{"compound": "calcium carbide", "space_group": "Cmcm", "method": "GGA-PBEsol", "near-Fermi-level density of states (DOS, window half-width ≈ 0.2 eV) [states/eV per atom]": 0.184}
{"compound": "B2 cobalt aluminide(110) slab", "space_group": "Pm3̄m", "system": "t_film = 8.1 Å", "method": "GGA-PBE", "near-Fermi-level density of states (DOS, window half-width ≈ 0.2 eV) [states/eV per atom]": 0.719}
{"compound": "Zn₃Mn(0001) slab", "space_group": "P6₃/mmc", "system": "t_film = 8.7 Å", "method": "vdW-DF", "remark": "doubtful", "near-Fermi-level density of states (DOS, window half-width ≈ 0.2 eV) [states/eV per atom]": 0.469, "degree of spin polarisation around EF [%]": -8.92}
{"compound": "CoFe(110) slab", "space_group": "Pm3̄m", "system": "t_film = 9.9 Å", "method": "GGA-PBEsol", "near-Fermi-level density of states (DOS, window half-width ≈ 0.2 eV) [states/eV per atom]": 0.679, "degree of spin polarisation around EF [%]": -54.77, "maximum local spin moment [Bohr magnetons]": 2.837}
{"compound": "Ti4CN", "space_group": "I-4m2", "system": "(100) surface, 8.3 Å film", "method": "GGA-PBE", "near-Fermi-level density of states (DOS, window half-width ≈ 0.2 eV) [states/eV per atom]": 0.547}
{"compound": "Ag3In", "space_group": "P-6m2", "system": "(11-20) surface, 6.1 Å film", "method": "GGA-PBE", "remark": "doubtful", "near-Fermi-level density of states (DOS, window half-width ≈ 0.2 eV) [states/eV per atom]": 0.370}
{"compound": "tungsten diphosphide(010) slab", "space_group": "Cmc2₁", "system": "t_film = 11.1 Å", "method": "revPBE", "near-Fermi-level density of states (DOS, window half-width ≈ 0.2 eV) [states/eV per atom]": 0.349}
{"compound": "PtHfSe₃Te", "space_group": "Pm", "system": "2D sheet, number of layers: 2", "method": "DFT-LDA", "near-Fermi-level density of states (DOS, window half-width ≈ 0.2 eV) [states/eV per atom]": 0.231}
{"compound": "Rh", "system": "(311) film, about 11 Å thick, with Co for the outermost Rh", "method": "GGA-PBEsol", "remark": "doubtful", "near-Fermi-level density of states (DOS, window half-width ≈ 0.2 eV) [states/eV per atom]": 1.521}
{"compound": "W4Mo", "system": "(100) film, about 13 Å thick ({211} on the underlying cubic axes), with Nb for the outermost W", "method": "GGA-PBE", "near-Fermi-level density of states (DOS, window half-width ≈ 0.2 eV) [states/eV per atom]": 0.692}
{"compound": "CuAuInSb(112̄0) slab", "space_group": "P3m1", "system": "t_film = 4.3 Å", "method": "GGA-PBE", "near-Fermi-level density of states (DOS, window half-width ≈ 0.2 eV) [states/eV per atom]": 0.682}
{"compound": "PbMg(110) slab", "space_group": "P4/mmm", "system": "t_film = 13.1 Å", "method": "GGA-PBEsol", "near-Fermi-level density of states (DOS, window half-width ≈ 0.2 eV) [states/eV per atom]": 0.473}
{"compound": "VTiGe₂Si₂", "space_group": "F222", "method": "GGA-PBEsol", "near-Fermi-level density of states (DOS, window half-width ≈ 0.2 eV) [states/eV per atom]": 0.342, "Voigt–Reuss–Hill shear modulus [GPa]": 116.2, "isotropic Young's modulus in the Voigt–Reuss–Hill (VRH) scheme [GPa]": 278.1, "ν_VRH": 0.196, "longitudinal sound speed in the polycrystalline material [km s⁻¹]": 7.184, "polycrystalline shear wave velocity [km s⁻¹]": 4.415}
{"compound": "PtCoGeSi", "space_group": "P4mm", "system": "(110) surface, 7.0 Å film", "method": "vdW-DF-C09", "near-Fermi-level density of states (DOS, window half-width ≈ 0.2 eV) [states/eV per atom]": 0.650}
{"compound": "Ru₂CeSi₂(100) slab", "space_group": "I4/mmm", "system": "t_film = 6.2 Å", "method": "GGA-PBEsol", "near-Fermi-level density of states (DOS, window half-width ≈ 0.2 eV) [states/eV per atom]": 1.509, "degree of spin polarisation around EF [%]": 27.75, "maximum local spin moment [Bohr magnetons]": 0.223}
{"compound": "HfTaSe4", "space_group": "P2/m", "method": "PBE+D3(BJ)", "near-Fermi-level density of states (DOS, window half-width ≈ 0.2 eV) [states/eV per atom]": 0.347}
{"compound": "FeB-type lanthanum monosilicide(001) slab", "system": "t_film = 5.9 Å", "method": "PBE+D3", "near-Fermi-level density of states (DOS, window half-width ≈ 0.2 eV) [states/eV per atom]": 0.819}
{"compound": "zirconium disilicide(001) slab", "space_group": "Cmcm", "system": "t_film = 3.7 Å", "method": "GGA-PBE", "remark": "doubtful", "near-Fermi-level density of states (DOS, window half-width ≈ 0.2 eV) [states/eV per atom]": 0.577}
{"compound": "HfNbO4", "space_group": "P21/c", "system": "(001) surface, 5.3 Å film", "method": "BLYP", "near-Fermi-level density of states (DOS, window half-width ≈ 0.2 eV) [states/eV per atom]": 0.432}
{"compound": "In₄CuAg", "system": "(100)-oriented slab, thickness ~10 Å, Al replacing the outermost In atoms", "method": "WC", "near-Fermi-level density of states (DOS, window half-width ≈ 0.2 eV) [states/eV per atom]": 0.303}
{"compound": "Al₄Ni₃", "space_group": "C2/m", "method": "GGA-PBEsol", "near-Fermi-level density of states (DOS, window half-width ≈ 0.2 eV) [states/eV per atom]": 0.492}
{"compound": "Ti2SiGe", "space_group": "P-6m2", "method": "r²SCAN", "remark": "doubtful", "near-Fermi-level density of states (DOS, window half-width ≈ 0.2 eV) [states/eV per atom]": 0.349}
{"compound": "Sn₈PtPd", "space_group": "C222", "method": "r²SCAN", "near-Fermi-level density of states (DOS, window half-width ≈ 0.2 eV) [states/eV per atom]": 0.328}
{"compound": "AgYCaGe", "space_group": "C2/m", "method": "GGA-PBE", "near-Fermi-level density of states (DOS, window half-width ≈ 0.2 eV) [states/eV per atom]": 0.626}
{"compound": "ZrHfSe₄(112̄0) slab", "space_group": "R3̄m", "system": "t_film = 7.4 Å", "method": "GGA-PBEsol", "remark": "doubtful", "near-Fermi-level density of states (DOS, window half-width ≈ 0.2 eV) [states/eV per atom]": 0.261}
{"compound": "WC", "system": "(11-20) film, about 9 Å thick, with As for the outermost C", "method": "GGA-PBE", "near-Fermi-level density of states (DOS, window half-width ≈ 0.2 eV) [states/eV per atom]": 0.448}
{"compound": "MoSeTe", "space_group": "P2₁/m", "system": "2D sheet, number of layers: 2", "method": "PBE+D3(BJ)", "near-Fermi-level density of states (DOS, window half-width ≈ 0.2 eV) [states/eV per atom]": 0.341}
{"compound": "ZrHfSi₂", "system": "(100)-oriented slab, with a thickness of about 11 Å, orientation given in the ordered crystal's own axes", "method": "r²SCAN", "near-Fermi-level density of states (DOS, window half-width ≈ 0.2 eV) [states/eV per atom]": 0.454}
{"compound": "bcc iron(001) slab", "space_group": "Im3̄m", "system": "t_film = 8.5 Å", "method": "GGA-PBEsol", "near-Fermi-level density of states (DOS, window half-width ≈ 0.2 eV) [states/eV per atom]": 1.218, "degree of spin polarisation around EF [%]": -33.49, "maximum local spin moment [Bohr magnetons]": 2.958}
{"compound": "VHfO₄", "space_group": "Cmmm", "method": "GGA-PBEsol", "near-Fermi-level density of states (DOS, window half-width ≈ 0.2 eV) [states/eV per atom]": 0.577, "degree of spin polarisation around EF [%]": 99.99, "maximum local spin moment [Bohr magnetons]": 0.811}
{"compound": "NiBaS₂(100) slab", "space_group": "P4/nmm", "system": "t_film = 8.8 Å", "method": "GGA-PBEsol", "near-Fermi-level density of states (DOS, window half-width ≈ 0.2 eV) [states/eV per atom]": 0.738}
{"compound": "lutetium dihydride", "system": "(111)-oriented slab, thickness ~14 Å, N replacing the outermost H atoms", "method": "r²SCAN+D3(BJ)", "near-Fermi-level density of states (DOS, window half-width ≈ 0.2 eV) [states/eV per atom]": 0.584}